Task: estimate the r²SCAN result for cleavage along the (110) plane of cubic zinc telluride (ZnTe) (F-43m) (remark: this method missed its lab check; leaves out plastic flow and lattice trapping).
Answer: Griffith mode-I fracture toughness (lowest over the crack front's directions) 0.206 MPa m^0.5 and Griffith mode-I fracture toughness (highest over the crack front's directions) 0.222 MPa m^0.5

Q: What does r²SCAN give for cleavage on the (001) plane of NbP (I41md) (NbAs-type structure) (remark: this method missed its lab check; r2SCAN probably overstates the clean faces' magnetism; the clean faces are a reconstruction, which may need heat to form; leaves out plastic flow and lattice trapping)?
A: The Griffith mode-I fracture toughness (lowest over the crack front's directions) is 0.93 MPa m^0.5 and the Griffith mode-I fracture toughness (highest over the crack front's directions) is 0.95 MPa m^0.5.